A Ga atom (bonded to 4 O; 2.52 Å from the defect) at an O vacancy (charge +2; the missing O was bonded to 2 Ga and 1 Zn; nearest metals Ga at 2.3 Å, Ga at 2.5 Å, Ga at 2.6 Å, Zn at 3.1 Å and Ga at 3.4 Å) in amorphous GaZnO_x (Ga/Zn = 2/1) was studied in LAK on r2SCAN geometries (remark: such values missed their lab check; a learned potential made the glass), where its ⁷¹Ga NMR quadrupolar coupling parameter C_Q equals -11.3 MHz. A Ga atom (bonded to 4 O; 3.37 Å from the defect) at an O vacancy (charge +2; the missing O was bonded to 3 Ga; nearest metals Ga at 1.9 Å, Ga at 2.6 Å, Ga at 2.8 Å, Ga at 3.0 Å and Ga at 3.0 Å) in amorphous GaZnO_x (Ga/Zn = 5/1) was studied in r2SCAN (remark: such values missed their lab check; a learned potential made the glass; includes a lasting rearrangement of the glass), where its ⁷¹Ga NMR quadrupolar coupling parameter C_Q equals -14.3 MHz and its EFG tensor asymmetry equals 0.68. Within LAK on r2SCAN geometries, a Ga atom (bonded to 4 O at 1.83 to 1.87 Å) (the higher in coupling of 2 such) in amorphous In-Ga oxide (In:Ga = 1:2) (defect-free, quenched sample 6) (remark: such values missed their lab check; a learned potential made the glass) is found to have a ⁷¹Ga NMR quadrupolar coupling parameter C_Q of 15.2 MHz. Within r2SCAN with semicore states, a Ga atom (bonded to 4 O at 1.85 to 1.93 Å) in amorphous GaZnO_x (Ga/Zn = 1/1) (quenched, defect-free, sample ID 4) (remark: such values missed their lab check; a learned potential made the glass; the sign means little, as η is near 1) is found to have a ⁷¹Ga NMR quadrupolar coupling parameter C_Q of 19.4 MHz. Within LAK on r2SCAN geometries, a Ga atom (bonded to 4 O at 1.83 to 1.86 Å) in amorphous InGaO_x (In/Ga = 1/5) (quenched, defect-free, sample ID 4) (remark: such values missed their lab check; a learned potential made the glass; the sign means little, as η is near 1) is found to have a ⁷¹Ga NMR quadrupolar coupling parameter C_Q of 14.7 MHz.